Computed values

[PBEsol+DMFT] AuMnSe4 (space group P2/m), substitutional bromine on the selenium site (next to 2 Au and 1 Mn), doped with 25% bromine: largest local d moment surviving at long times in the paramagnet = 2.450 Bohr magnetons, maximum equal-time d-shell moment = 2.852 Bohr magnetons
[DFT-HSE06] Ni3Fe2Mn (space group P4/mmm), (101) slab, 9.5-Å-thick slab: computed band gap = 0.0 eV
[PET-MAD-S 1.6 (machine-learned potential)] Bi2Y6Sb3Te (space group P-1), substitutional indium on the antimony site (site 1 of 2), 1 in every 9 substituted: ΔE_sub = 2.3 eV
[DFT-PBEsol] Ga2In3Ba3 (space group P6_3/mmc), neutral gallium vacancy, 32-atom simulation cell, with respect to the elemental phases: formation enthalpy = 1.1 eV
[DFT-r2SCAN] D03 AlFe3, neutral interstitial oxygen, cell size N_atoms = 32: largest host-atom relaxation distance = 0.401 angstrom
[mBEEF] BiAlS2 (space group R-3m), (11-20) slab, 8.7-Å-thick slab: vacuum work function = 5.0 eV
[DFT-PBEsol] Y4Au3Zn (space group Pmm2), neutral Au vacancy (site 2 of 3), 32-atom cell, from the pure elements: formation enthalpy = 2.2 eV
[DFT-PBEsol] Mg4Pt5Cu (space group P4/mmm) (remark: without LO-TO splitting): ω_max(Γ) = 324 cm-1
[DFT-PBEsol] Al3Fe4Ta (space group P4/mmm), (110) slab, 10.3-Å-thick slab: density of states within about 0.2 eV of the Fermi energy = 0.782 states/eV per atom, spin polarisation of the electronic states near the Fermi level = -37.75 %, largest on-site spin moment = 2.025 Bohr magnetons
[optB86b-vdW] Cu2Ta3 (space group I4/mmm), neutral tantalum vacancy (9-fold site), cell size N_atoms = 25: density of states within about 0.4 eV of the Fermi energy = 0.681 states/eV per atom
[DFT-HSE06] CuMgCa (space group P-62m), (10-10) slab, 19.5-Å-thick slab (remark: doubtful): density of states within about 0.2 eV of the Fermi energy = 0.464 states/eV per atom
[rVV10] Pt3TiS3Se5 (space group Cm), neutral sulfur antisite on the selenium site (site 2 of 5), 24-atom simulation cell, with respect to the elemental phases: formation enthalpy = -0.3 eV